DFT results

r2SCAN meta-GGA predicts that interstitial hydrogen near the interface between amorphous HfO₂ and the underlying amorphous InGaZn₄O₇ (1.6 Å into the amorphous InGaZn4O7 from interface 2, bonded to 1 O at charge +1, bonded to 1 Hf + 2 Zn at charge -1) (remark: one site in one model; shallow levels aren't counted) has a lowest-formation-energy charge state across the whole amorphous InGaZn₄O₇ band gap of 1 e.

HSE06 hybrid DFT gives V_O + 2 H near the a-Al₂O₃/a-InGaZn₄O₇ interface (0.7 Å into the amorphous Al2O3 from interface 1) (remark: one site in one model; shallow levels aren't counted; the passivant doesn't stay bonded at the defect; includes a wider rearrangement of the stack) a lowest-formation-energy charge state across the whole amorphous InGaZn₄O₇ band gap of 4 e.